Calculated properties

DFT (PBEsol) predicts that V3CN2 in Immm has a density of electronic states g(E) within roughly 0.2 eV on either side of the Fermi level of 0.690 states/eV per atom, an arithmetic mean of the Voigt and Reuss shear moduli of 185.9 GPa, a VRH-averaged elastic modulus E of 470.1 GPa, a Hill-averaged Poisson ratio of 0.264, a polycrystalline longitudinal sound velocity of 9.642 km s⁻¹ and a transverse acoustic velocity v_T in polycrystalline form of 5.460 km s⁻¹.